Relaxed structures from a DFT study of Pt(MeCp)Me3 adsorbed on amorphous Si3N4 with 4.3 NH2 and 4.3 NH per nm²

They can include metastable forms and reference structures, such as a clean host or a free molecule. Learned potentials proposed many of the starting structures, and made any amorphous part.

A slab (C9H44N46PtSi31), relaxed in r2SCAN+rVV10 with the first 39 atoms held:
131
Lattice="10.7284 0 0 0.5929 10.8538 0 0 0 30" pbc="T T F"
H 2.188 4.547 5
H 5.754 2.33 5.18
H 10.494 4.261 5.169
H 3.997 7.335 5.398
H 6.981 8.052 5.417
H 3.483 2.948 5.589
H 6.258 10.457 5.727
H 5.228 4.859 5.786
Si 1.007 4.577 5.898
H 1.956 8.568 6.009
H 10.335 1.802 6.179
N 3.734 6.919 6.282
Si 5.192 1.868 6.478
N 3.711 2.662 6.536
N 8.811 6.255 6.483
H 2.967 10.382 6.474
N 5.474 0.144 6.553
H 8.732 0.884 6.606
H 11.187 8.916 6.608
N 0.959 6.191 6.706
Si 7.428 7.49 6.714
N 8.138 0.096 6.828
Si 4.791 5.75 6.882
Si 2.231 7.385 6.867
N 10.335 8.554 7.019
N 1.193 3.546 7.276
Si 10.277 6.88 7.401
N 3.258 10.443 7.433
Si 10.619 2.415 7.501
N 6.178 6.616 7.522
Si 6.697 0.455 7.707
N 6.376 2.136 7.84
Si 2.889 3.427 7.774
Si 9.291 9.658 7.783
Si 8.696 4.95 7.914
N 7.897 8.588 7.904
N 9.094 3.269 7.985
N 3.942 4.813 8.137
N 2.371 7.853 8.543
Si 2.264 0.795 8.617
N 0.542 1.139 8.56
Si 3.486 9.26 8.629
Si 7.496 3.029 8.837
N 9.799 5.964 8.787
N 7.274 4.741 8.893
N 3.075 2.263 9.001
N 4.98 8.624 8.999
Si 6.638 8.918 9.039
Si 6.423 6.2 9.218
N 7.103 10.532 9.342
N 9.647 10.531 9.308
Si 3.917 5.096 9.822
N 3.429 10.558 9.808
Si 10.527 0.271 9.893
Si 1.966 7.065 10.099
N 7.027 7.594 10.107
N 5.011 6.28 10.248
N 2.291 5.342 10.264
Si 10.035 5.743 10.449
N 7.785 2.455 10.457
Si 8.43 10.343 10.502
Si 3.651 2.447 10.627
N 4.63 3.79 10.597
Si 4.707 7.942 10.618
N 0.969 9.682 10.6
N 10.523 4.11 10.818
N 0.384 7.051 10.759
N 3.035 7.992 11.139
N 4.74 1.266 11.242
N 10.479 1.355 11.267
Si 9.431 2.773 11.273
N 8.972 8.867 11.347
Si 4.378 10.703 11.266
Si 1.457 4.259 11.389
Si 10.643 8.577 11.41
Si 6.449 1.766 11.538
H 5.12 4.012 11.456
N 8.725 6.028 11.513
Si 7.929 7.521 11.543
N 2.223 2.698 11.592
N 5.253 9.274 11.597
Si 2.146 9.371 11.829
N 7.384 0.383 11.897
Si 1.265 1.397 12.231
H 8.586 5.336 12.241
N 2.942 10.832 12.316
H 5.811 9.127 12.434
H 7.84 10.656 12.712
N 6.196 2.857 12.83
N 9.002 3.207 12.904
N 1.574 4.984 12.944
N 0.859 8.818 12.868
N 7.096 7.72 13.046
H 1.206 5.916 13.065
H 6.912 3.484 13.162
H 4.27 5.069 13.345
H 6.431 7.011 13.333
H 8.562 2.449 13.415
H 5.385 2.772 13.421
H 9.852 3.436 13.414
H 0.945 8.165 13.634
N 0.757 1.815 13.83
H 1.39 4.404 13.751
H 7.709 7.919 13.826
H 3.313 7.477 13.857
C 4.614 5.71 14.143
H 10.711 1.252 14.162
C 4.087 6.99 14.429
H 1.499 1.759 14.518
H 3.03 3.308 15.083
C 5.621 5.422 15.13
H 6.229 4.531 15.19
H 1.034 5.916 15.558
C 4.754 7.507 15.586
C 5.716 6.538 16.008
H 4.599 8.477 16.032
C 2.876 3.657 16.108
Pt 3.567 5.596 16.196
H 1.814 3.598 16.349
C 1.606 6.17 16.454
H 1.577 7.25 16.609
H 3.435 3.022 16.797
H 7.58 7.184 16.825
C 6.666 6.676 17.147
H 1.152 5.676 17.313
H 6.954 5.701 17.541
H 6.232 7.26 17.959
C 3.585 5.32 18.236
H 4.539 4.866 18.511
H 2.777 4.668 18.565
H 3.485 6.288 18.73
